compound  system  method  remark  energy barrier for migration in three dimensions [eV]
Si  W migration by the interstitial mechanism, diamond-cubic, charge 0  r2SCAN meta-GGA  At the highest saddle the closed shell isn't the lowest electronic state; If the spin changes on the way, to 2 unpaired electrons, the barrier in r2SCAN could be as low as 2.33 eV; If the spin changes on the way, to 2 unpaired electrons, the barrier in HSE06 could be as low as 2.27 eV; If the spin changes on the way, to 4 unpaired electrons, the barrier in r2SCAN in the smaller cell could be as low as 2.49 eV  2.67